Calculated properties

SrZnGa2S5 in P1
functional: r2SCAN
density: 3.60 g/cm3
formation energy with respect to competing phases: 62 meV per atom
atomization energy per atom: 3.86 eV per atom